Task: estimate the Boltzmann equation in r2SCAN result for LaNiBi (space group F-43m, no. 216) (temperature: 300).
Answer: mean lattice thermal conductivity in r2SCAN at 300 K 3.4 W/(m K), lattice thermal conductivity in its worst direction at 300 K by the Boltzmann equation in r2SCAN 3.40 W/(m K), ratio of the best direction's lattice thermal conductivity to the worst's at 300 K by the Boltzmann equation in r2SCAN 1.00, mean width of the phonons, as a share of their frequency, at 300 K by the Boltzmann equation in r2SCAN 2.00 % and share of the lattice thermal conductivity that is tunnelling between modes at 300 K by the Boltzmann equation in r2SCAN 3.01 %

Task: estimate the r²SCAN result for TlSc2PS2(0001) surface (space group P-3m1, no. 164).
Answer: surface energy 0.17 J/m2

Q: What does PBEsol give for Li2Ag(30-31) surface (space group P6/mmm, no. 191)?
A: The surface energy is 0.68 J/m2.

Task: estimate the Meep, on r2SCAN with the gap of HSE06 result for alpha-Si3N4.
Answer: wire-grid extinction ratio at 193 nm 0.7 dB and wire-grid transmittance at 193 nm 94 %

Q: What does r2SCAN+rVV10 give for Si2P2S (space group Cmc21, no. 36)?
A: The volume is 20.0 Å³/atom.

Task: estimate the r²SCAN result for MgNiRhAl5 (space group P31m, no. 157) (spin-orbit: if heavy).
Answer: resistivity at 300 K of a square wire 8 nm wide in r2SCAN, with any correction for spin-orbit coupling 58.6 μΩ cm

Task: estimate the PBEsol result for Cu7MgGe8O24 (space group P2/m, no. 10).
Answer: shear modulus 24 GPa and Young's modulus 57 GPa

Q: What does r²SCAN give for HgGaAlGeP4(10-1) surface (space group P21, no. 4)?
A: The surface energy is 0.64 J/m2.

Task: estimate the PBEsol result for Sc2Al5Si(112) surface (space group P4/mmm, no. 123).
Answer: surface energy 1.15 J/m2

Q: What does AMSET without the carriers' screening of phonons (r2SCAN's bands fitted to HSE06's, with spin-orbit coupling) give for AgAuGaAlTe4 (space group I-4, no. 82) (temperature: 600, bands: hse06, carriers: holes, doping: 19)?
A: The mobility of holes at 600 K by AMSET is 46 cm²/(V s), the mobility of holes at 600 K by AMSET along the second-best axis is 40 cm²/(V s), the share of polar phonons in the pure crystal's scattering of holes at 600 K is 95 %, the rate at which polar phonons scatter holes in the pure crystal at 600 K is 78.0 per ps, the mobility with 10¹⁹ holes per cm³ at 600 K by AMSET is 37 cm²/(V s) and the conductivity with 10¹⁹ holes per cm³ at 600 K by AMSET is 59 S/cm.

Q: What does Boltzmann equation in PET-MAD, on a structure that the potential relaxed and DFT didn't give for MgGa2ZrN4 (space group P3m1, no. 156) (temperature: 300)?
A: The share of the lattice thermal conductivity that is tunnelling between modes at 300 K by the Boltzmann equation in a learned potential is 0.45 %, the share of the heat-carrying phonons' scattering that is by four-phonon collisions at 300 K by the Boltzmann equation in a learned potential is 4.2 %, the free path beyond which half of the heat is carried at 300 K by the Boltzmann equation in a learned potential is 77.0 nm, the lattice thermal conductivity along a at 300 K by the Boltzmann equation in a learned potential is 38.12 W/(m K), the lattice thermal conductivity along b at 300 K by the Boltzmann equation in a learned potential is 38.12 W/(m K) and the lattice thermal conductivity along c at 300 K by the Boltzmann equation in a learned potential is 19.17 W/(m K).

Task: estimate the r²SCAN result for ZnBeTe2 (space group Pna21, no. 33).
Answer: volume 25.4 Å³/atom

Task: estimate the r²SCAN result for Cu7AgP16 (space group P1).
Answer: density 4.44 g/cm³, energy above competing phases 13 meV/atom and cohesive energy 3.66 eV/atom

Task: estimate the r2SCAN+rVV10 result for the (100) surface of epsilon-Bi2O3 (space group Pccn).
Answer: surface energy 0.37 J/m2

Q: What does an optimally tuned hybrid (PBE-based, with a spin-orbit correction) give for GaGeSe (space group R-3m, no. 166)?
A: The computed excess of the least direct gap over the band gap, by the optimally tuned hybrid is 0.00 eV.

Q: What does r²SCAN give for Li3PbBi3ZnCl16 (space group P-4, no. 81)?
A: The density is 4.23 g/cm³, the energy above competing phases is 20 meV/atom and the cohesive energy is 2.93 eV/atom.

Q: What does r²SCAN give for ordered Hf0.5Zr0.5CoSb(210) surface (space group P-4m2, no. 115) (treated as non-magnetic) (remark: may be polar)?
A: The surface energy is 2.12 J/m2.

Q: What does isotropic Eliashberg theory in r2SCAN give for CaC7 (space group Cmmm, no. 65) (spin-orbit: if heavy)?
A: The superconducting temperature by isotropic Eliashberg theory in r2SCAN, with any correction for spin-orbit coupling is 17.3 K.

Q: What does r2SCAN+rVV10 give for OsPS(001) surface (space group P21/c, no. 14)?
A: The surface energy is 1.77 J/m2.

Task: estimate the r2SCAN+rVV10 result for Cd3SeS2 (space group Fdd2) (remark: without LO-TO splitting).
Answer: highest zone-center phonon frequency 294 cm-1

Q: What does r²SCAN give for InTa2O4F3 (space group P4mm, no. 99)?
A: The density is 6.24 g/cm³, the energy above competing phases is 113 meV/atom and the cohesive energy is 6.12 eV/atom.

Task: estimate the anisotropic Eliashberg theory in r2SCAN result for Nb4C3S2 (space group P-3m1, no. 164) (spin-orbit: if heavy).
Answer: superconducting temperature by anisotropic Eliashberg theory in r2SCAN, with any correction for spin-orbit coupling 0.1 K

Q: What does r²SCAN give for ReAlGe (space group I4mm, no. 107)?
A: The volume is 14.2 Å³/atom.

Task: estimate the r2SCAN+rVV10 result for ordered In0.2Al0.8N(120) surface (space group I-4, no. 82).
Answer: surface energy 2.46 J/m2